Computed values

At the DD-PBE0 on HSE06 geometries level, the complex formed by Hf-site Si and N in an interstitial position in m-HfO2 (charge 0, spin 1/2, about C1 symmetry, nucleus: Hf with 7 O at 2.00 to 2.19 Å, 3.07 Å from the atom with the most spin) (remark: this charge is never the stable one; the isotropic part lacks core polarization) shows an isotropic hyperfine coupling constant of ¹⁷⁷Hf of 20.0 MHz and a ¹⁷⁷Hf anisotropic hyperfine parameter b (A∥ = a + 2b) of 2.56 MHz.